Computed values

- otherwise H-covered Si(001)-2×1, reaction H2O(g) → OH* + H* (dissociative adsorption) at neighbouring atoms of two dimers in one row (bare Si and bare Si), 2.36 nm² cell: transition-state theory on ωB97M-V//r²SCAN+rVV10 (remark: r2SCAN+rVV10 missed its lab check on barriers) log10 of the rate constant of crossing the barrier in s⁻¹ (from the adsorbed state, 400 °C) 12.2, log10 of the rate constant of crossing the barrier in s⁻¹ (from the adsorbed state, 600 °C) 12.4, log10 of the rate constant of crossing the barrier in s⁻¹ (from the adsorbed state, 800 °C) 12.4, log10 of the rate constant of crossing the barrier in s⁻¹ (from the adsorbed state, 1000 °C) 12.5
- gaseous CoFCl, name: chlorofluorocobalt: ωB97M-V without VV10//ωB97X-D3(BJ) dipole moment 0.03 D
- surface reaction H2O_ads → OH_ads + H_ads on NiAl(110), Al/Ni termination: harmonic transition-state theory on RPBE//rev-vdW-DF2 log10 of the forward rate constant in s⁻¹ (200 °C) 6.8, log10 of the forward rate constant in s⁻¹ (300 °C) 7.7, log10 of the forward rate constant in s⁻¹ (400 °C) 8.4, log10 of the backward rate constant in s⁻¹ (300 °C, per site at unit coverages) 5.2, log10 of the reaction probability per collision from the gas (300 °C) -6.1
- fluorite-type cobalt disilicide, Rh dopant on a Co site (Rh_Co): RPBE (remark: not checked against measurements) isotropic principal value of the elastic dipole (positive if it expands the crystal) 7.3 eV
- C (carbon) (Fd-3m, cubic), H–C complex (H_i–C_i), charge 0, spin 1/2, about Cs symmetry, nucleus: C with 4 C at 1.49 to 1.56 Å, 2.21 Å from the atom with the most spin, mean of 2 alike: PBEsol on HSE06 geometries isotropic ¹³C hyperfine coupling a 35.1 MHz, axial ¹³C hyperfine coupling b (A∥ = a + 2b) 3.25 MHz, net spin on the atom (in its Voronoi cell) 0.029 electrons
- gas-phase reaction CH3CH(CH3)NCHCH3 → CH3CHNCHCH3 + CH3: a collision-limit estimate on r²SCAN-D4//PBE0-D3(BJ) with Lindemann falloff (remark: not checked against measurements) log10 of an upper bound on the rate constant in s⁻¹ (300 °C, in 100 Pa of N2) -5.7
- the gas-phase dissociative ionization e⁻ + C2H5 → CH3⁺ + CH2 + 2 e⁻, parent molecule: ethyl radical: B2GP-PLYP-D3(BJ)//ωB97X-D3(BJ) (remark: not checked against measurements) thermochemical threshold energy at 0 K 13.96 eV
- Al adatom on Al-terminated D019 Al3Y(10-11), most stable termination, unreconstructed: r2SCAN (remark: not checked against measurements; this ideal face wouldn't be stable in equilibrium) Vineyard attempt frequency (along [010]) 3.0 THz, magnitude of the saddle's imaginary frequency (along [010]) 1.8 THz
- S at the Σ9 (114)[1-10] symmetric tilt grain boundary in fcc Cu, one solute atom per 1.08 nm²: PBEsol (remark: only its sign in r2SCAN was checked against measurements) Rice-Wang change in the work of separation per solute atom (negative if embrittling) (solute at its most stable site on either fracture surface) -1.85 eV
- reaction star-C4* → CCC* + C* on Al/Rh-terminated RhAl(110), star-C4: three bare carbon atoms around a fourth: harmonic transition-state theory on rev-vdW-DF2 (remark: this method missed its lab check on barriers) log10 of the forward rate constant in s⁻¹ (200 °C) 4.4, log10 of the forward rate constant in s⁻¹ (300 °C) 6.0, log10 of the forward rate constant in s⁻¹ (400 °C) 7.1, log10 of the backward rate constant in s⁻¹ (300 °C, per site at unit coverages) 0.7
- Ga-doped Si3Ge (P-4m2, 1.5×10²¹ cm⁻³, 4.17% of Si sites substituted), ordered alloy, periodic array of neutral dopants, site beside 2 Si and 2 Ge, at the undoped r2SCAN lattice, site symmetry mm2, no spin-orbit coupling: HSE06 on r²SCAN geometries (remark: this method missed its lab check; another form is close in energy, and other methods may prefer it) optical effective mass of the holes 0.366 m_e, unscreened plasma energy 2.38 eV
- amorphous oxide with a metal composition of In:Ga:Zn = 2:2:1, Ga atom (bonded to 5 O; to 4 O without the defect; 2.58 Å from the defect) at interstitial H (charge -1; as a hydroxyl; nearest metals Ga at 2.4 Å, Zn at 2.4 Å, Ga at 2.6 Å, In at 2.8 Å and Zn at 2.9 Å): LAK on r²SCAN geometries (remark: such values missed their lab check; a learned potential made the glass; it may ionize in a larger cell; metals trap two of the electrons, and in HSE06 such forms are almost never as stable as charge +1) quadrupole coupling C_Q of ⁷¹Ga -20.3 MHz
- gas-phase reaction MnBr(CO)5 → Mn(CO)5 + Br: a collision-limit estimate on ωB97M(2)//PBE0-D3(BJ) (remark: not checked against measurements) log10 of an upper bound on the high-pressure rate constant in s⁻¹ (200 °C) -12.2, log10 of an upper bound on the high-pressure rate constant in s⁻¹ (300 °C) -7.1, log10 of an upper bound on the high-pressure rate constant in s⁻¹ (400 °C) -3.5
- a-SiO2 slab with 4.1 surface OH per nm², HfCl4 adsorbed on a full inhibitor layer of benzotriazole (bound by benzotriazole + OH* → C6H4N3* + H2O; 2.1 per nm²), less one molecule per cell,, 1.45 nm² periodic slab, gas held at 10 Pa: transition-state theory on ωB97M-V//r²SCAN+rVV10 (remark: not checked against measurements; one patch of a glass that a learned potential made; the reference layer relaxed to a lower form; the slab has a lower form; with estimated vibrations) log10 of the equilibrium fractional coverage by the intact molecule, ignoring reactions (250 °C) 0.0
- reaction Ru(hfac)* + H* → Ru* + Hhfac* on Ru(0001), Hhfac: hexafluoroacetylacetone (enol), hfac: hexafluoroacetylacetonate: optB88-vdW//rev-vdW-DF2 (remark: this method puts whole depositions too far uphill) reaction energy (each species adsorbed separately) 0.31 eV
- a free-standing (100) film of 8 cation layers cut from anatase (I41/amd) TiO2, at +2% biaxial strain, bare: r²SCAN+rVV10 (remark: the same calculation in HSE06 missed its lab check; the k-mesh can miss a band edge) ionisation energy (from the bulk band edge, mean of both faces) 7.46 eV
- decomposition of adsorbed CHOH to adsorbed CH and adsorbed OH on Ni/Si-terminated NiSi(111): harmonic transition-state theory on optB88-vdW//rev-vdW-DF2 (remark: the same calculation in rev-vdW-DF2 missed its lab check on barriers) log10 of the forward rate constant in s⁻¹ (200 °C) 12.8, log10 of the forward rate constant in s⁻¹ (300 °C) 12.9, log10 of the forward rate constant in s⁻¹ (400 °C) 12.9, log10 of the backward rate constant in s⁻¹ (300 °C, per site at unit coverages) -3.5
- Zr–Sb pair (neutral atoms, isolated), lowest state found, referenced to the free atoms: scalar-relativistic r²SCAN (remark: not checked against measurements; r2SCAN's free Zr atom has a configuration that isn't the lowest in CCSD(T)) interaction energy (1.1 Å apart) 163.4 eV, interaction energy (1.2 Å apart) 110.9 eV, interaction energy (1.3 Å apart) 74.88 eV, interaction energy (1.4 Å apart) 50.45 eV, interaction energy (1.5 Å apart) 33.96 eV, interaction energy (1.6 Å apart) 22.85 eV
- amorphous indium-gallium oxide (3:1 In:Ga), In atom (bonded to 6 O; 2.62 Å from the defect) at interstitial H (charge -1; as a hydroxyl; nearest metals In at 2.6 Å, In at 2.6 Å, In at 2.6 Å, In at 2.8 Å and In at 3.1 Å): r2SCAN (remark: not checked against measurements; a learned potential made the glass; it may ionize in a larger cell; metals trap two of the electrons, and in HSE06 such forms are almost never as stable as charge +1; includes a lasting rearrangement of the glass; without the cell's charged background, about 0.2 eV higher per unit of positive charge; with the core hole its sign may differ) initial-state In 1s binding-energy shift (relative to its element's mean in the defect-free film) -0.51 eV, initial-state In 1s binding-energy shift (relative to the same atom without the defect) -0.30 eV
- *CH2CCHC → *CHCCHC + *H on theta-CuAl2(001) (Al-terminated): harmonic transition-state theory on RPBE//rev-vdW-DF2 (remark: the surface itself rearranges) log10 of the forward rate constant in s⁻¹ (200 °C) 1.3, log10 of the forward rate constant in s⁻¹ (300 °C) 3.4, log10 of the forward rate constant in s⁻¹ (400 °C) 4.9, log10 of the backward rate constant in s⁻¹ (300 °C, per site at unit coverages) 9.5
- Si dangling bond (backed by two Si and one O) with added Cl near the interface of HfO2/SiO2 on Si(001), 0.6 Å deep in Si, interface 1, top SiO2/Si(001) interface: HSE06 (remark: one site in one model; the site was built around H, so may be tight; a lower structure may be missing; not checked against measurements) binding energy (positive if bound) relative to a free Cl atom (charge 0 before and after) 3.81 eV, binding energy (positive if bound) relative to a free Cl atom (Fermi level at the VBM of Si) 3.41 eV, binding energy (positive if bound) relative to a free Cl atom (Fermi level at mid-gap of Si) 3.81 eV, binding energy (positive if bound) relative to a free Cl atom (Fermi level at the CBM of Si) 3.81 eV
- the gas-phase reaction [BH2I]2 → 2 BH2I: a collision-limit estimate on CCSD(T)//PBE0-D3(BJ) (remark: not checked against measurements) log10 of an upper bound on the high-pressure rate constant in s⁻¹ (200 °C) 7.3, log10 of an upper bound on the high-pressure rate constant in s⁻¹ (300 °C) 9.2, log10 of an upper bound on the high-pressure rate constant in s⁻¹ (400 °C) 10.6
- Sc3RhC4 (C2/m, monoclinic), DFT-r2SCAN optimised structure, c_0 < a_0 < b_0: PBEsol product ρλ of resistivity and mean free path (constant mean free path, from the conductivity's mean over directions) 38.1 ×10⁻¹⁶ Ω m²
- polar Pca2₁ Hf0.5Zr0.5O2 containing Gd on 18.8% of cation sites together with compensating O-site vacancies on 4.69% of O sites, zero stress, one Hf13Zr13Gd6O61 special quasirandom structure (SQS): HSE06 (remark: not checked against measurements; the polar phase is strongly distorted; a more distorted form of the stress-free polar phase is lower) lattice constant a 5.266 Å, lattice constant b 5.146 Å, lattice constant c 5.160 Å
- gas-phase dissociative electron attachment e⁻ + HfMeF → HfMe⁻ + F: PBE0-D3(BJ)//ωB97X-D3(BJ) (remark: not checked against measurements; the spin-orbit correction may lower a closed shell slightly too much) thermochemical threshold energy at 0 K 6.47 eV
- dissociation of an isolated InF3(CO) molecule into InF2(CO) and F⁻ upon capture of a free electron: ωB97M-V//ωB97X-D3(BJ) (remark: not checked against measurements) thermochemical threshold energy at 0 K 1.26 eV
- stepped 4H-SiC(0001) surface with bilayer steps, H-terminated except at the reaction site, reaction SiH2(g) → SiH2* (addition to dangling bonds; the Si atom bridges the two sites) at two neighbouring atoms of a step's edge (bare C and bare C), 2.62 nm² simulation cell: ωB97M-V//r²SCAN+rVV10 (remark: not checked against measurements; a structure isn't fully relaxed; one of the step's bonds has already formed) adsorption energy before reaction (negative if bound) -3.85 eV
- a-In-Ga-Zn-O (In:Ga:Zn = 2:1:1) containing an H_i defect, avg. over sites: HSE06 + transition-state theory with r²SCAN prefactors (remark: a learned potential made the glass; not checked against measurements; only 8 of 32 sites gave a value; in r2SCAN it would probably ionise first at some sites; a larger cell would probably lower r2SCAN's barrier at most sites) log10 of the lowest-barrier hop's rate per second (charge -1, from H on metal to a hydroxyl, at 100 °C) -1.1, log10 of the lowest-barrier hop's rate per second (charge -1, from H on metal to a hydroxyl, at 250 °C) 3.0, log10 of the lowest-barrier hop's rate per second (charge -1, from H on metal to a hydroxyl, at 400 °C) 5.3
- atomic F adsorbed on fluorinated rutile SnO2(110), with 4.7 terminal F and 4.7 bridging F per nm², coverage 0.78 per nm²: r²SCAN+rVV10 shortest bond from adsorbate F to surface Sn 2.04 Å
- gaseous PtI3⁺, triplet, rearranged, cation of: platinum triiodide: ωB97X-D3(BJ) (remark: a ground state's spin is unsure) Hirshfeld charge on the Pt atom 0.22 e, least positive Hirshfeld charge on one I atom 0.23 e, most positive Hirshfeld charge on one I atom 0.29 e, Hirshfeld spin population on the Pt atom 0.45, lowest Hirshfeld spin population on one I atom 0.40, highest Hirshfeld spin population on one I atom 0.74
- gaseous Mo(OAc)3⁺, triplet, cation of: tris(acetato)molybdenum: ωB97X-D3(BJ) zero-point energy 4.231 eV
- gas-phase reaction SbH2(OiPr) → SbH2(OH) + propene: PBE0-D3(BJ) magnitude of the transition state's imaginary frequency 1745 cm-1, C-H distance in the transition state (breaking bond) 1.376 Å, O-C distance in the transition state (breaking bond) 1.927 Å, O-H distance in the transition state (forming bond) 1.253 Å